At the r²SCAN+SOC level, a La1 Si4 Sr1(100) slab [I-4m2] (film thickness 8.7 Å) shows an electron work function of 3.31 eV. According to r²SCAN, a Cu4 Mo1 Pt5(110) slab [P4/mmm] (film thickness 5.8 Å) has an electron work function of 5.18 eV. According to rMS-RPBEl, the (110) surface of TaFeRhZn [F-43m] (10.6 Å film) has an electron work function of 4.61 eV. At the GGA-PBEsol level, an Al2 Mo1 Ti3(10-10) slab [P-3m1] (film thickness 15.4 Å) shows an electron work function of 3.99 eV.